hexagonal RbScO₂ in P6₃/mmc, -1% uniaxial deformation along [1-100] / r2SCAN meta-GGA / total energy per atom referenced to zero strain: 0.932 meV atom⁻¹ / tension-positive uniaxial stress: -2.054 GPa
stannite CZGeSe, +2% isotropic strain within the (001) plane / DFT-LDA / total energy per atom referenced to zero strain: 4.024 meV atom⁻¹ / avg. in-plane stress (+ = tension): 1.558 GPa